Calculations on an In atom (bonded to 5 O; to 6 O without the defect; 3.67 Å from the defect) at interstitial H (charge -1; as a hydroxyl; nearest metals Ga at 2.5 Å, Ga at 2.7 Å, In at 2.7 Å, Zn at 2.7 Å and Ga at 2.8 Å) in glassy InGaZnO4 with LAK on r2SCAN geometries (remark: such values missed their lab check, which had only other elements; a learned potential made the glass; it may ionize in a larger cell; metals trap two of the electrons, and in HSE06 such forms are almost never as stable as charge +1; includes a lasting rearrangement of the glass) yield a quadrupole coupling C_Q of ¹¹⁵In of 311 MHz.
Calculations on an In atom (bonded to 6 O; to 5 O without the defect; 3.14 Å from the defect) at interstitial H (charge -1; as a hydroxyl; nearest metals Ga at 2.5 Å, In at 2.6 Å, In at 2.7 Å, Ga at 2.8 Å and In at 3.1 Å) in amorphous In-Ga-Zn oxide (In:Ga:Zn = 4:1:1) with r2SCAN (remark: such values missed their lab check, which had only other elements; a learned potential made the glass; metals trap two of the electrons, and in HSE06 such forms are almost never as stable as charge +1; includes a lasting rearrangement of the glass; the sign means little, as η is near 1) yield a quadrupole coupling C_Q of ¹¹⁵In of -168 MHz and a field-gradient asymmetry η of 0.99.
Calculations on an In atom (neighbours O at 2.05, 2.14, 2.17, 2.32, 2.42 and 2.42 Å; nearest metal Zn at 3.19 Å; 2.65 Å from the defect) at interstitial H (charge +1; as a hydroxyl; nearest metals In at 2.6 Å, In at 2.7 Å, In at 2.7 Å, Zn at 2.8 Å and Ga at 3.2 Å) in amorphous oxide with a metal composition of In:Ga:Zn = 2:1:1 with LAK on r2SCAN geometries (remark: such values missed their lab check, which had only other elements; a learned potential made the glass) yield a quadrupole coupling C_Q of ¹¹⁵In of -324 MHz and a field-gradient asymmetry η of 0.64.
Calculations on an In atom (bonded to 5 O; 2.87 Å from the defect) at an O vacancy holding two H (charge 0; as two H on metals; the missing O was bonded to 2 In and 2 Ga; nearest metals Ga at 1.7 Å, Ga at 2.2 Å, In at 2.4 Å, In at 2.4 Å and Zn at 3.6 Å) in amorphous oxide with a metal composition of In:Ga:Zn = 4:2:3 with LAK on r2SCAN geometries (remark: such values missed their lab check, which had only other elements; a learned potential made the glass) yield a quadrupole coupling C_Q of ¹¹⁵In of -123 MHz.
With r2SCAN, we obtain for an In atom (bonded to 5 O; 3.98 Å from the defect) at interstitial H (charge -1; as a hydroxyl; nearest metals In at 2.4 Å, In at 2.5 Å, Ga at 2.6 Å, Zn at 2.7 Å and Zn at 2.8 Å) in amorphous oxide with a metal composition of In:Ga:Zn = 3:1:2 (remark: such values missed their lab check, which had only other elements; a learned potential made the glass; metals trap two of the electrons, and in HSE06 such forms are almost never as stable as charge +1; the sign means little, as η is near 1) a quadrupole coupling C_Q of ¹¹⁵In of 148 MHz and a field-gradient asymmetry η of 0.97.
With r2SCAN, we obtain for an In atom (bonded to 6 O at 2.10 to 2.24 Å) in amorphous In-Ga oxide (In:Ga = 3:1) (defect-free, quenched sample 3) (remark: such values missed their lab check, which had only other elements; a learned potential made the glass; the sign means little, as η is near 1) a quadrupole coupling C_Q of ¹¹⁵In of 121 MHz and a field-gradient asymmetry η of 0.94.
Calculations on an In atom (bonded to 5 O; 3.20 Å from the defect) at interstitial H (charge +1; as a hydroxyl; nearest metals Ga at 2.4 Å, In at 2.7 Å, Ga at 2.8 Å, Ga at 3.0 Å and In at 3.2 Å) in amorphous indium gallium oxide with an atomic In:Ga ratio of 2:1 with r2SCAN (remark: such values missed their lab check, which had only other elements; a learned potential made the glass) yield a quadrupole coupling C_Q of ¹¹⁵In of -216 MHz and a field-gradient asymmetry η of 0.59.
With r2SCAN, we obtain for an In atom (bonded to 6 O at 2.09 to 2.47 Å) in amorphous oxide with a metal composition of In:Ga:Zn = 5:1:3 (defect-free, quenched sample 2) (remark: such values missed their lab check, which had only other elements; a learned potential made the glass) a quadrupole coupling C_Q of ¹¹⁵In of -178 MHz and a field-gradient asymmetry η of 0.68.